{"formula": "Tl2TaNbO2Br8", "sg": "P1", "xc": "HSE", "remark": "doubtful: it includes the strain energy of another functional's geometry", "E_mix (ref. TlNbOBr₄ and TlTaOBr₄, both C2) [meV per atom]": 2.081}